| Formula | Symmetry | Theory | Result |
|---|---|---|---|
| Mg₃Rh₂Ga₇ | C2/c, monoclinic | r2SCAN meta-GGA | maximum ρλ over the transport axes 41.0 ×10⁻¹⁶ Ω m² |
| BaAu₆Zn₁₂ | R-3m, rhombohedral | r2SCAN meta-GGA | maximum ρλ over the transport axes 18.8 ×10⁻¹⁶ Ω m² |
| Sc₄GaGeN | Cmcm, orthorhombic | r2SCAN meta-GGA | maximum ρλ over the transport axes 156 ×10⁻¹⁶ Ω m² |
| La₆RhP₂S₃ | C2/m, monoclinic | r²SCAN+rVV10 | maximum ρλ over the transport axes 93.2 ×10⁻¹⁶ Ω m² |
| Pd₄GaBi | Pmna, orthorhombic | r2SCAN meta-GGA | maximum ρλ over the transport axes 18.3 ×10⁻¹⁶ Ω m² |
| Sc₈SiTe₄Se₃ | R-3m, rhombohedral | r2SCAN meta-GGA | maximum ρλ over the transport axes 43.2 ×10⁻¹⁶ Ω m² |
| CaGaTeO₅ | C2/c, monoclinic | r2SCAN meta-GGA | maximum ρλ over the transport axes 324 ×10⁻¹⁶ Ω m² |
| Ba₂Au₄Ge₃As | P-4m2, tetragonal | r2SCAN meta-GGA | maximum ρλ over the transport axes 53.5 ×10⁻¹⁶ Ω m² |
| Zr₃Ti₄ | P6₃/m, hexagonal | r2SCAN meta-GGA | maximum ρλ over the transport axes 24.9 ×10⁻¹⁶ Ω m² |
| TmIrGe | Pnma | r2SCAN meta-GGA | maximum ρλ over the transport axes 43.2 ×10⁻¹⁶ Ω m² |
| Sc₃CoIn₃Ge₂ | P-62m, hexagonal | r2SCAN meta-GGA | maximum ρλ over the transport axes 30.6 ×10⁻¹⁶ Ω m² |
| BiScOsO₆ | P-31c, trigonal | r2SCAN meta-GGA | maximum ρλ over the transport axes 44.2 ×10⁻¹⁶ Ω m²; charge-current spin polarization Pj 100 % |